Calculated properties

Compound	Case	Functional	Remark	Share of the named motion in the band [%]
α-cristobalite SiO2(101) slab bearing 4.9 single silanols (≡Si-OH) per square nanometer of surface	band of the rock of CH2 bonded to C and N (mixed with the skeletal bend at CH2 bonded to two C; the 4th highest in wavenumber of 4 such; one mode per cell) at the reacting site after the step O-H* + SiMe3(NC4H8) → O-SiMe2(NC4H8)* + CH4, 1.6 nm² cell	r2SCAN+rVV10	the product may have lower forms	38